Calculated properties

We ran r2SCAN on BaPdGa (space group Pbcm) and found that its unscreened free-electron (Drude) plasma energy is 2.92 eV, its minimum unscreened plasma energy over polarizations is 1.55 eV, its lowest-energy plasmon is 10.26 eV, its −ε′/ε″ (633 nm) is 0.27, its solar absorptance of an opaque sample is 44 % and its visible transmittance T_vis at a film thickness of 10 nm is 29 %.

We ran r2SCAN on Ti4Sb2AsP (space group P-3m1) and found that its unscreened free-electron (Drude) plasma energy is 2.14 eV, its minimum unscreened plasma energy over polarizations is 1.79 eV, its lowest-energy plasmon is 18.67 eV, its solar absorptance of an opaque sample is 48 %, its visible transmittance T_vis at a film thickness of 10 nm is 27 % and its energy width ΔE of the hyperbolic window is 0.00 eV.

We ran r²SCAN+rVV10 on orthorhombic Bi3Rh2Ca3 (space group Cmcm, #63) and found that its unscreened free-electron (Drude) plasma energy is 3.02 eV, its minimum unscreened plasma energy over polarizations is 2.39 eV, its lowest-energy plasmon is 12.82 eV, its solar absorptance of an opaque sample is 53 %, its visible transmittance T_vis at a film thickness of 10 nm is 37 % and its energy width ΔE of the hyperbolic window is 0.00 eV.

When HoB4 (space group P4/mbm) is calculated with r2SCAN, the unscreened free-electron (Drude) plasma energy is 3.43 eV, the minimum unscreened plasma energy over polarizations is 2.93 eV, the lowest-energy plasmon is 2.34 eV, the transparency window width above the plasmon energy is 0.00 eV, the solar absorptance of an opaque sample is 50 % and the visible transmittance T_vis at a film thickness of 10 nm is 51 %.

When orthorhombic InY2B2 (space group Cmmm, #65) is calculated with r2SCAN, the unscreened free-electron (Drude) plasma energy is 4.65 eV, the minimum unscreened plasma energy over polarizations is 2.51 eV, the lowest-energy plasmon is 14.38 eV, the −ε′/ε″ (633 nm) is 0.22, the solar absorptance of an opaque sample is 43 % and the visible transmittance T_vis at a film thickness of 10 nm is 30 %.

When tetragonal Ag3CuHf2 (space group P4mm, #99) is calculated with r2SCAN, the unscreened free-electron (Drude) plasma energy is 3.48 eV, the minimum unscreened plasma energy over polarizations is 2.92 eV, the lowest-energy plasmon is 11.43 eV, the solar absorptance of an opaque sample is 48 %, the visible transmittance T_vis at a film thickness of 10 nm is 22 % and the energy width ΔE of the hyperbolic window is 0.00 eV.

When tetragonal Rh3NbTi2 (space group P4/mmm, #123) is calculated with r2SCAN, the unscreened free-electron (Drude) plasma energy is 4.46 eV, the minimum unscreened plasma energy over polarizations is 3.29 eV, the lowest-energy plasmon is 11.41 eV, the solar absorptance of an opaque sample is 39 %, the visible transmittance T_vis at a film thickness of 10 nm is 20 % and the energy width ΔE of the hyperbolic window is 0.00 eV.

When tetragonal Zn12NbHf3 (space group P4/mmm, #123) is calculated with r2SCAN, the unscreened free-electron (Drude) plasma energy is 4.28 eV, the minimum unscreened plasma energy over polarizations is 3.79 eV, the lowest-energy plasmon is 14.65 eV, the −ε′/ε″ (633 nm) is 0.18, the solar absorptance of an opaque sample is 44 % and the visible transmittance T_vis at a film thickness of 10 nm is 37 %.